Calculated properties

crystal & system & functional & remark & result \\
\hline
Cu_Rh defect 3.7 Å below the Rh(100) surface & - & BEEF-vdW on rescaled rev-vdW-DF2 geometries & the same calculation in rev-vdW-DF2 missed its lab check on pure metals & energy to replace one rhodium atom with copper using the elemental solids as reservoirs 0.36 eV \\
interstitial H$_{2}$ in a-InGaZnO with In:Ga:Zn = 2:1:1 & site-averaged next to voids, Fermi level at E$_{c}$, reference state: gaseous H$_{2}$ & r2SCAN & a learned potential made the glass; not checked against measurements & formation energy of intact H$_{2}$ in charge state 0 0.15 eV \\